Calculated properties

We ran PBEsol on V4CN3 in No. 10 and found that its lowest zone-centre optic mode frequency (negative when imaginary) is 239.5 cm⁻¹, its dimensionless electron–phonon coupling λel-ph is 0.456 and its electron MFP at 300 K is 5.114 nm.
When NaKCd2As2 in P4mm is calculated with r2SCAN, the mean atomic volume is 25.8 A^3/atom.
We ran LDA (VWN) on AlOsMn in No. 129 (+2% [100] uniaxial strain) and found that its density of electronic states g(E) within roughly 0.2 eV on either side of the Fermi level is 0.919 states/eV per atom.
When Ge2STe in No. 8 is calculated with PBEsol, the mean atomic volume is 22.8 A^3/atom.